Simulation summary

[r2SCAN+rVV10] amorphous SiO2 with 4.1 OH per nm², reaction O-H* + Zr(NMe2)4 → O-Zr(NMe2)3* + HNMe2 (first ligand exchange), 1.45 nm² cell (remark: one patch of a glass that a learned potential made; other bonds change too; the saddle covers only a later part of the step): zero-point correction to the activation barrier (from the start of the path) = -0.01 eV, ΔE_ZPE of the TS, referenced to infinitely separated reactants = 0.09 eV
[r2SCAN+rVV10] otherwise H-terminated Ge(001)-(2×1), reaction Si(SiH3)4(g) → Si(SiH3)3* + SiH3* (dissociative adsorption) at the two atoms of one dimer (bare Ge and bare Ge), surface supercell of 2.56 nm²: ΔZPE‡ (transition state minus adsorbed state) = -0.01 eV, ZPE contribution to the saddle-point energy relative to the separated reactants = -0.01 eV, ΔE_ZPE of adsorption, prior to reaction = 0.00 eV, zero-point vibrational energy (ZPVE) correction to the reaction energy of the product relative to the separated reactants = 0.02 eV
[r2SCAN+rVV10] clean Si(111)-2×2 with adatoms, reaction GeH3C4H9(g) → GeH2C4H9* + H* (dissociative adsorption; GeH2C4H9 goes to the Si adatom and H to the Si rest atom) at an adatom and the nearest rest atom (bare Si and bare Si), 1.54 nm² cell: ΔZPE‡ (transition state minus adsorbed state) = -0.07 eV, ZPE contribution to the saddle-point energy relative to the separated reactants = -0.09 eV, ΔE_ZPE of adsorption, prior to reaction = -0.02 eV, zero-point vibrational energy (ZPVE) correction to the reaction energy of the product relative to the separated reactants = 0.04 eV
[r2SCAN+rVV10] β-Si₃N₄(101̄0) surface with 4.5 NH₂ groups and 4.5 NH groups per nm², etch step (*N)3Si(OH) + H2O(g) → (*N)2Si(OH)2 + *NH (H2O breaking the Si-N back bond, with a neighbouring group of the surface as the proton's relay), in-plane cell area of 1.32 nm²: ΔZPE‡ (relative to the adsorbed state) = -0.08 eV, vibrational zero-point correction to the saddle-point energy relative to the infinitely separated reactants = 0.01 eV, ΔZPE_ads (before reaction) = 0.09 eV, change in zero-point energy from the separated reactants to the product = 0.12 eV